LaPt4Si (lanthanum platinum silicide) in #65 | PBEsol | atomic volume: 17.6 Å³ per atom
SnSi11 (tin silicide) in #21, neutral F in an interstitial position (F_i), 24-atom cell, Sn-rich growth conditions | HSE06 (remark: doubtful: it includes the strain energy of another functional's geometry) | defect formation energy: -1.39 eV
Na4NpO5 (sodium neptunium oxide) in #87 | MACE-MPA-0 (machine-learned potential) | K0: 46 GPa
InSb2Se3 in P-3m1, neutral Sb interstitial, 48-atom cell, from the pure elements | MACE-MPA-0 (machine-learned potential) (remark: doubtful: it includes the strain energy of another functional's geometry) | defect formation energy: 1.56 eV
SrAlVO5 (strontium aluminum vanadium oxide) in #15, neutral vanadium-on-Sr antisite defect, 32-site supercell, all Δμ = 0 relative to the elemental phases | PBEsol | defect formation energy: 4.38 eV
HgP2 (mercury phosphide) in #33, (100) surface, t_film = 14.7 Å | GAM (remark: doubtful: it includes the strain energy of another functional's geometry) | specific surface energy: 0.28 J/m²
TaIr2 intermetallic in #62, Ti-for-Ta substitution (TiTa), substituted fraction x = 1/8 | OFR2 (remark: doubtful: it includes the strain energy of another functional's geometry) | energy of substitution: -0.48 eV
AsB5P2Sb2 in #5, Bi-for-Sb substitution (BiSb), substituted fraction x = 1/8 | mBEEF (remark: doubtful: it includes the strain energy of another functional's geometry) | energy of substitution: 1.15 eV
Ag14SnGe (silver tin germanide) in #38 | vdW-DF2 | mean density of states in a window of roughly ±0.4 eV centred on EF: 0.283 states/eV per atom
CN2VW2 in #156 | vdW-DF3-opt1 | mean density of states in a window of roughly ±0.4 eV centred on EF: 0.338 states/eV per atom
K2LiInAs2 (potassium lithium indium arsenide) in #64, (110) surface, t_film = 14.8 Å | HSE12s | EA: 2.59 eV
rhombohedral CoLa2MnO6 | PBEsol | elastic stiffness c13: 127.8 GPa | elastic stiffness c33: 290.0 GPa | elastic stiffness c44: 62.64 GPa | highest spin moment of any atom: 2.619 μB | Poisson's ratio (Voigt–Reuss–Hill average): 0.385 | polycrystalline longitudinal sound velocity: 5.779 km s⁻¹